Computed values

Al4WTi3 (C2/m) by PBEsol -> frequency of the lowest Γ-point optical mode (negative values denote imaginary frequencies) 118.1 cm-1, electron-phonon coupling strength λ 0.431, electronic mean free path ℓ at 300 K 5.193 nm